Q: What does PBE give for a (001)-oriented monoclinic hafnium oxide surface [P21/c] (thickness t = 5.2 Å)?
A: The electron affinity χ is 3.00 eV.
In the lab, HfO2 (phase not stated) shows an electron affinity of 2.5 eV.

Q: What does LDA give for a (001)-oriented TaNb2C3 surface [I4/mmm] (thickness t = 20.0 Å)?
A: The near-Fermi-level density of states (DOS, window half-width ≈ 0.2 eV) is 0.318 states/eV per atom.

Q: What does PBEsol give for a (100)-oriented ordered W0.5Mo0.5Si2 surface [C2/m] (thickness t = 11.7 Å)?
A: The surface formation energy is 2.72 J/m2.

Q: What does PBEsol give for Mg2SnSiO6 [R3]?
A: The E_f is -2.50 eV per atom.